First-principles data

At the MACE-MPA-0 (machine-learned potential) level, SrPbHf2O6 in #44 (remark: without LO-TO splitting) shows a top zone-centre optical mode of 754 cm-1.